{"compound": "Sr2Si3O8", "space_group": "C2/m", "method": "LDA", "remark": "doubtful: it includes the strain energy of another functional's geometry", "formation energy from the elements [eV atom⁻¹]": -3.1}
{"compound": "FeCoNi2 intermetallic", "space_group": "Pmm2", "method": "MACE-MPA-0 (machine-learned potential)", "formation energy from the elements [eV atom⁻¹]": -0.1}
{"compound": "Ti3GaN (titanium gallium nitride)", "space_group": "Cmcm", "method": "r²SCAN", "formation energy from the elements [eV atom⁻¹]": -1.2}
{"compound": "Cr2MoAg12", "space_group": "I4/m", "method": "r²SCAN", "remark": "doubtful", "formation energy from the elements [eV atom⁻¹]": 0.2}
{"compound": "Ca3Au2Zn2Sb4 (calcium gold zinc antimonide)", "space_group": "P-3m1", "method": "OFR2", "remark": "doubtful: it includes the strain energy of another functional's geometry", "formation energy from the elements [eV atom⁻¹]": -0.7}
{"compound": "RbLiMoO4", "space_group": "P31c", "method": "vdW-DF-cx", "formation energy from the elements [eV atom⁻¹]": -2.3}
{"compound": "Pd2CuAuZn intermetallic", "space_group": "Cmcm", "method": "vdW-DF-C09", "remark": "doubtful: it includes the strain energy of another functional's geometry", "formation energy from the elements [eV atom⁻¹]": -0.3}
{"compound": "AuZn2Ge (gold zinc germanide)", "space_group": "P4/mmm", "method": "r²SCAN", "formation energy from the elements [eV atom⁻¹]": 0.1}
{"compound": "Rb2Sb2TeSe3", "space_group": "P1", "method": "PET-OMat-S+D3(BJ) (machine-learned potential)", "formation energy from the elements [eV atom⁻¹]": -0.6}
{"compound": "CoAgSn2 intermetallic", "space_group": "P-3m1", "method": "PBEsol", "formation energy from the elements [eV atom⁻¹]": 0.0}
{"compound": "MgHgCdTe3", "space_group": "P3m1", "method": "LDA", "remark": "doubtful: it includes the strain energy of another functional's geometry", "formation energy from the elements [eV atom⁻¹]": -0.4}
{"compound": "Cu2ZnO4 (copper zinc oxide)", "space_group": "Fd-3m", "method": "SevenNet-l3i5 (machine-learned potential)", "formation energy from the elements [eV atom⁻¹]": -0.7}